•N≡Al2Ga dangling bond with the N replaced by Se, near the interface of SiO₂ on polar-face Al₀.₂₅Ga₀.₇₅N, distance from interface 2 1.0 Å, within Al₀.₂₅Ga₀.₇₅N, (0001̄) N-face in contact with SiO₂ / HSE06 hybrid DFT (remark: one site in one model; this method missed its lab check) / isotropic Se-77 hyperfine coupling of the atom with the most spin (charge state +1) 778.8 MHz